{"compound": "TaWS4", "space_group": "P-3m1", "system": "neutral Va_W, vs. pure elements, 36 atoms/cell", "method": "r²SCAN+rVV10", "remark": "doubtful: it includes the strain energy of another functional's geometry", "formation energy [eV]": 5.79}
{"compound": "Li2CSe3", "space_group": "P63/mcm", "system": "neutral Se_i, vs. pure elements, 36 atoms/cell", "method": "SevenNet-0 (machine-learned potential)", "formation energy [eV]": 0.64}
{"compound": "InGa2AlO6", "space_group": "R3", "system": "neutral Va_Ga (site 2 of 2), vs. pure elements, 40 atoms/cell", "method": "PBE+D3(BJ)", "remark": "doubtful: it includes the strain energy of another functional's geometry", "formation energy [eV]": 9.32}
{"compound": "HfSiC2", "space_group": "R3m", "system": "neutral Si_C (next to 3 Hf and 1 Si), vs. pure elements, 28 atoms/cell", "method": "PET-OMAD-S+D3(BJ) (machine-learned potential)", "remark": "doubtful: a label or description may not fit the structure that was computed", "formation energy [eV]": 0.45}